formula & space group & method & result \\
\hline
strontium tin antimonide Sr$_3$Sn$_4$Sb & I4/mcm, no. 140 & r2SCAN meta-GGA & spectral reflectance R(λ) at 450 nm 47 %; spectral reflectance R(λ) at 550 nm 52 %; spectral reflectance R(λ) at 633 nm 54 %; spectral reflectance R(λ) at 650 nm 54 % \\
Ti-Nb-Ru compound Ti$_4$Nb$_4$Ru & Fmmm, no. 69 & r2SCAN meta-GGA & E$_{form}$ -0.14 eV/atom \\